DFT results

formula  symmetry  case  theory  remark  result
Ir2 Mg1 Mn5  Amm2  -  PBE  doubtful  average volume per atom 13.3 Å³/atom
Al1 Ga1 In2 O6  R3  -  r²SCAN  -  CBM effective mass 0.25 mₑ
S1 Te1 Zn2  R3m  ε_biax = +0.8% in the (0001) plane  Stillinger-Weber (force field)  -  frequency of the lowest Γ-point optical mode (negative values denote imaginary frequencies) 84.82 cm-1
C7 Nb3 Ta4  R-3m  ε_biax = +2% in the (0001) plane  PBE  -  perpendicular strain ε⊥ along the (0001) normal -1.396 %